First-principles data

The point defect Cu_Zn in sphalerite ZnTe (net spin 1 μB at charge 0 and 0 μB at charge -1) was studied in r2SCAN (remark: depends on the cell's size), where its offset ΔQ of the potential energy curve minima for charge states 0 and -1 equals 1.34 amu^½ Å and its max. atomic displacement, 0/-1 equals 0.04 Å.
The N_Si-Sn_Si complex in diamond cubic Si (net spin 0 μB at charge +1 and 1 μB at charge 0) was studied in HISS, where its offset ΔQ of the potential energy curve minima for charge states +1 and 0 equals 3.05 amu^½ Å and its max. atomic displacement, +1/0 equals 0.38 Å.
phosphorus in place of carbon close to where SiO2 meets the polar surfaces of the 4H polytype of SiC (1.2 Å into the 4H-SiC from interface 1, the Si face, (0001), of 4H-SiC against SiO2, at a site bonded to 4 Si) was studied in HSE06 (remark: one site in one model; one charge is only metastable; includes a wider rearrangement of the stack; its depth differs with its charge; this method missed its lab check; includes rebonding), where its total mass-weighted displacement, +1/-1 equals 10.5 amu^½ Å.
The Si_Hf-Si_Hf complex in baddeleyite-type HfO2 (net spin 1 μB at charge +1 and 0 μB at charge 0) was studied in HSE06, where its offset ΔQ of the potential energy curve minima for charge states +1 and 0 equals 3.51 amu^½ Å and its max. atomic displacement, +1/0 equals 0.25 Å.
Within DD-r2SCAN, the Mg_Si-V_Si complex in 4H-SiC (space group P6_3mc, No. 186) (on the quasi-cubic site of Si and the quasi-cubic site of Si, net spin 1 μB at charge +1 and 0 μB at charge 0) (remark: the spin is unsure; may be a broken-symmetry spin state; the same atoms are lower as another defect) is found to have an offset ΔQ of the potential energy curve minima for charge states +1 and 0 of 0.94 amu^½ Å and a max. atomic displacement, +1/0 of 0.12 Å.
Within HSE06, Mg on Al's site next to a vacancy of Al in wurtzite AlN (space group P63mc) (net spin 2 μB at charge -2 and 1 μB at charge -3) (remark: the pair isn't bound at some charges) is found to have an offset ΔQ of the potential energy curve minima for charge states -2 and -3 of 1.22 amu^½ Å and a max. atomic displacement, -2/-3 of 0.13 Å.
Within DD-r2SCAN, Nb on Al's site in α-Al2O3 (space group R-3c) (net spin 0 μB at charge +2 and 1 μB at charge +1) is found to have an offset ΔQ of the potential energy curve minima for charge states +2 and +1 of 1.17 amu^½ Å and a max. atomic displacement, +2/+1 of 0.11 Å.
The V_As-H_i complex in zinc-blende GaAs (space group F-43m, No. 216) (net spin 0 μB at charge +2 and 1 μB at charge +1, in a metastable form at charge +1) was studied in HSE06 (remark: one charge is never the lowest (negative U)), where its offset ΔQ of the potential energy curve minima for charge states +2 and +1 equals 5.67 amu^½ Å and its max. atomic displacement, +2/+1 equals 0.60 Å.
the N_O defect near the interface of SiO2 with the polar faces of GaN (6.0 Å into the amorphous SiO2 from interface 2, the N face, (000-1), of GaN against SiO2, at a site bonded to 2 Si) was studied in HSE06 (remark: one site in one model; a metastable level; includes a wider rearrangement of the stack; not converged with the cell's size; this method missed its lab check; includes rebonding), where its total mass-weighted displacement, +2/+1 equals 15.4 amu^½ Å.
Within HSE06, the O interstitial near the amorphous Al2O3/bixbyite In2O3(001) interface (5.0 Å into the amorphous Al2O3 from interface 1, bonded to 2 Al + 1 O at charge 0, bonded to 3 Al at charge -2) (remark: one site in one model; a metastable level; its depth differs with its charge; this method missed its lab check; includes rebonding) is found to have a total mass-weighted displacement, 0/-1 of 10.8 amu^½ Å.
Within HSE06, the point defect C_B in zinc-blende BN (net spin 1 μB at charge 0 and 0 μB at charge -1) (remark: one charge is never the lowest (negative U)) is found to have an offset ΔQ of the potential energy curve minima for charge states 0 and -1 of 2.22 amu^½ Å and a max. atomic displacement, 0/-1 of 0.50 Å.
N on O's site in HfZrO4 (space group Pc) (on the O site with 2 Hf + 2 Zr neighbours at a mean 2.19 Å, net spin 0 μB at charge +7 and 1 μB at charge +6, in a metastable form at charge +6) was studied in r2SCAN (remark: it has rearranged away from the named sites; one charge is never the lowest (negative U); an unsure charge correction; a lower structure may be missing), where its offset ΔQ of the potential energy curve minima for charge states +7 and +6 equals 2.44 amu^½ Å and its max. atomic displacement, +7/+6 equals 0.23 Å.
The B_Si-P_Si complex in alpha-quartz SiO2 (net spin 0 μB at charge 0 and 1 μB at charge -1, in a metastable form at charge 0) was studied in DD-r2SCAN (remark: one charge is never the lowest (negative U)), where its offset ΔQ of the potential energy curve minima for charge states 0 and -1 equals 4.61 amu^½ Å and its max. atomic displacement, 0/-1 equals 0.58 Å.
Within HISS, the point defect Li_C in cubic diamond (C) (net spin 1 μB at charge -2 and 0 μB at charge -3) (remark: an unsure charge correction) is found to have an offset ΔQ of the potential energy curve minima for charge states -2 and -3 of 0.40 amu^½ Å and a max. atomic displacement, -2/-3 of 0.08 Å.
Within DD-r2SCAN, the B_Si-Si_N complex in beta-Si3N4 (space group P6_3/m, No. 176) (on the N site with 3 Si neighbours at a mean 1.73 Å, net spin 1 μB at charge -1 and 0 μB at charge -2, in a metastable form at charge -2) (remark: one charge is never the lowest (negative U); the same atoms are lower as another defect) is found to have an offset ΔQ of the potential energy curve minima for charge states -1 and -2 of 0.97 amu^½ Å and a max. atomic displacement, -1/-2 of 0.13 Å.
Within r2SCAN, the point defect Pd_Zr in baddeleyite (ZrO2) (net spin 0 μB at charge 0 and 1 μB at charge -1) is found to have an offset ΔQ of the potential energy curve minima for charge states 0 and -1 of 1.81 amu^½ Å and a max. atomic displacement, 0/-1 of 0.22 Å.
Within HSE06, V_As near the Al2O3/InAs(001) interface (In-terminated InAs) (5.1 Å into the InAs from interface 1, the upper cation-terminated (001) face of InAs against Al2O3, at a site bonded to 4 In) (remark: one site in one model; one charge is only metastable; this method missed its lab check; includes rebonding) is found to have a total mass-weighted displacement, +1/-1 of 21.7 amu^½ Å.
The point defect V_Si in zircon-type ZrSiO4 (net spin 1 μB at charge -1 and 0 μB at charge -2, in a metastable form at charge -1) was studied in HISS (remark: one charge is never the lowest (negative U)), where its offset ΔQ of the potential energy curve minima for charge states -1 and -2 equals 4.20 amu^½ Å and its max. atomic displacement, -1/-2 equals 0.40 Å.
The point defect C_S in tungstenite (WS2) (space group P6_3/mmc, No. 194) (net spin 0 μB at charge 0 and 1 μB at charge -1) was studied in r2SCAN, where its offset ΔQ of the potential energy curve minima for charge states 0 and -1 equals 0.73 amu^½ Å and its max. atomic displacement, 0/-1 equals 0.09 Å.
interstitial hydrogen near the interface of amorphous Al2O3 on (-201) β-Ga2O3 (4.3 Å into the β-Ga2O3 from interface 1, bonded to 1 O at charge +1, bonded to 2 Ga at charge -1) was studied in HSE06 (remark: one site in one model; one charge is only metastable; this method missed its lab check; includes rebonding), where its total mass-weighted displacement, +1/-1 equals 5.7 amu^½ Å.
Within DD-r2SCAN, Mn on Y's site in cubic Y2O3 (space group Ia-3) (on the Y site with 6 O neighbours at a mean 2.28 Å, net spin 4 μB at charge 0 and 5 μB at charge -1) is found to have an offset ΔQ of the potential energy curve minima for charge states 0 and -1 of 3.06 amu^½ Å and a max. atomic displacement, 0/-1 of 0.30 Å.
gallium substituting for hafnium near the interface of amorphous HfO2 on amorphous InGaZn4O7 (1.0 Å into the amorphous HfO2 from interface 1, at a site bonded to 7 O) was studied in HSE06 (remark: one site in one model; includes a wider rearrangement of the stack; involves a charge at which the stack's own anions bond to each other; not converged with the cell's size; this method missed its lab check; includes rebonding), where its total mass-weighted displacement, +1/-1 equals 23.3 amu^½ Å.
The Be_Ga-Sc_Ga complex in wurtzite GaN (net spin 1 μB at charge 0 and 0 μB at charge -1) was studied in r2SCAN (remark: one charge would lose its carrier to a band), where its offset ΔQ of the potential energy curve minima for charge states 0 and -1 equals 2.54 amu^½ Å and its max. atomic displacement, 0/-1 equals 0.40 Å.
Within HISS, the point defect Ge_La in hexagonal La2O3 (space group P-3m1, No. 164) (net spin 0 μB at charge +1 and 1 μB at charge 0) (remark: one charge is never the lowest (negative U)) is found to have an offset ΔQ of the potential energy curve minima for charge states +1 and 0 of 3.84 amu^½ Å and a max. atomic displacement, +1/0 of 0.25 Å.